First-principles data

formula, case, theory, computed energy gap [eV], lab value
wurtzite CdS, +2% strain applied along the [0001] axis, HSE06, 1.9, "unstrained CdS (wurtzite, P63mc): band gap = 2.41 eV (direct)"